Computed values

PBE0-D3(BJ)//ωB97X-D3(BJ) predicts that the reaction TaCl4(OSiH3)(g) + e⁻ → TaCl3(OSiH3)⁺(g) + Cl(g) + 2e⁻ (remark: not checked against measurements) has a thermochemical threshold energy at 0 K of 10.35 eV.

r2SCAN+rVV10//rev-vdW-DF2 predicts that the elementary step *NH → *H + *N on Rh(211) (remark: the same calculation in rev-vdW-DF2 missed its lab check; the slab's lower magnetic state isn't used) has an activation barrier from the adsorbed reactant of 1.08 eV.

DFT-PBEsol predicts that the band of the rock of BH3 bonded to Si (2 modes per cell) at the reacting site after the step B2H6(g) → BH3* + BH3(g) (at an adatom and the nearest rest atom (bare Si and bare Si)) on clean Si(111)-2×2 with adatoms (cell area 1.5 nm²) (remark: the product may have lower forms) has a harmonic wavenumber (intensity-weighted mean) of 552 cm-1.

ωB97M-V//ωB97X-D3(BJ) predicts that the gas-phase reaction Si(CH3)2(N(CH3)2)2 + SiF(OH)(OSiH3)2 → Si(CH3)2(N(CH3)2)(OSiF(OSiH3)2) + HN(CH3)2 (second reactant: a molecular model of a silanol beside a fluoride; surface modeled: silica) has a Eckart tunneling factor at the highest transition state (100 °C) of 1, a Eckart tunneling factor at the highest transition state (200 °C) of 1, a Eckart tunneling factor at the highest transition state (300 °C) of 1 and a Eckart tunneling factor at the highest transition state (400 °C) of 1.

DD-PBE0 predicts that the Cl_O defect in a-In-Zn-O (In/Zn = 1/2) (O site, d(O–Zn) = 1.92, 1.99, 2.08 Å and d(O–In) = 2.10 Å in the defect-free cell) (remark: a learned potential made the glass; not checked against measurements; one site in one model; the ion has left its site, so it's more like an interstitial near a neutral vacancy) has a transition level below conduction band (+1/-1) of -1.23 eV.

r2SCAN with a full core hole predicts that an O atom (neighbours Ga at 1.91 Å (which has 4 O), Ga at 1.96 Å (5 O), Ga at 1.97 Å (3 O), In at 2.47 Å (6 O); 3.25 Å from the defect) at an O vacancy (charge 0; the missing O was bonded to 1 Ga and 3 Zn; nearest metals Ga at 1.5 Å, Zn at 1.5 Å, Zn at 2.6 Å, Zn at 2.7 Å and Ga at 3.6 Å) in amorphous InGaZnO4 (1 eV broadening, energy scale calibrated to ZnO's measured peak) (remark: such values missed their lab check; a learned potential made the glass) has an onset of the O K-edge absorption (where the cross-section reaches 0.25 Mb) of 532.57 eV, a centroid of the O K-edge absorption (over 528 to 548 eV) of 538.84 eV, a peak energy of the O K-edge absorption (1st of 3 peaks) of 535.0 eV, a peak energy of the O K-edge absorption (2nd of 3 peaks) of 537.5 eV and a peak energy of the O K-edge absorption (3rd of 3 peaks) of 539.2 eV.

transition-state theory with Eckart tunneling on r2SCAN-D4//ωB97X-D3(BJ) predicts that the vapor-phase ligand metathesis of IrCl3 with Zn(C2H5)2 giving Ir(C2H5)Cl2 and Zn(C2H5)Cl (remark: not checked against measurements; overstated, as the saddle lies below the reactants; strong spin-orbit coupling is left out) has a log10 of the rate constant in cm³ molecule⁻¹ s⁻¹ (100 °C, high-pressure limit) of -9.6, a log10 of the rate constant in cm³ molecule⁻¹ s⁻¹ (200 °C, high-pressure limit) of -9.8, a log10 of the rate constant in cm³ molecule⁻¹ s⁻¹ (300 °C, high-pressure limit) of -10.5 and a log10 of the rate constant in cm³ molecule⁻¹ s⁻¹ (400 °C, high-pressure limit) of -11.2.

r2SCAN+rVV10 gives one Cu atom on a free-standing pristine WS2 monolayer with the trigonal prismatic 1H structure (transition-state structure for through-plane migration across the sheet) a deformation energy of the sheet of 4.11 eV.

RPBE//rev-vdW-DF2 predicts that the surface reaction SiH2I2(ad) → SiH2I(ad) + I(ad) on the Si termination of tetragonal MoSi2(112) in the presence of preadsorbed Si (16.9 atoms per nm²) (surface cell area 1.24 nm²) (remark: the surface itself rearranges; the layer rearranges into a lower form than its reference; the layer has a lower arrangement that the search missed; counts from the reactant's rearranged layer; the reactant is unbound in this method, so this means little) has an activation barrier from the adsorbed reactant of 0.36 eV.

DFT-r2SCAN predicts that Mg on Ga's site in beta-Ga2O3 [C2/m] (charge -1, on the Ga site with 6 O at 1.94 to 2.07 Å) (remark: such values missed their lab check, which had only other elements) has an initial-state Ga 2p binding-energy shift from the perfect crystal (mean over 2 atoms 3.0 Å from the defect's centre) of -0.50 eV, an initial-state Ga 2p binding-energy shift from the perfect crystal (mean over 2 atoms 3.1 Å from the defect's centre) of -0.44 eV, an initial-state Ga 2p binding-energy shift from the perfect crystal (mean over 4 atoms 3.3 Å from the defect's centre, the lower in value of 2 sorts there) of -0.46 eV and an initial-state Ga 2p binding-energy shift from the perfect crystal (one atom 3.3 Å from the defect's centre, the higher in value of 2 sorts there) of -0.38 eV.

DFT (LDA) predicts that the Ruddlesden-Popper phase Sr4Zr3O10 (at equilibrium lattice parameters) (remark: not checked against measurements; the Ruddlesden-Popper cell can't hold tilts that may lower it) has an energy relative to 3 perovskite SrZrO3 + 1 rock-salt SrO of 134.5 meV per formula unit.

optB88-vdW//r2SCAN+rVV10 predicts that the reaction Mo(NtBu)2(NMe2)2 → Mo(NtBu)2(NMe2)* + NMe2* (Mo(NtBu)2(NMe2)2 = bis(tert-butylimido)bis(dimethylamido)molybdenum) at a full inhibitor layer of 3-hexyne (bound by hexyne → C6H9* + ½ H2; 2.8 per nm²) on clean TiN(100) (1.78 nm² supercell) (remark: not checked against measurements; a product has no bond to the surface, and might desorb; other bonds change too; the inhibitors move aside, over an unknown barrier) has a reaction energy (from the separated reactants to the adsorbed products) of 0.20 eV.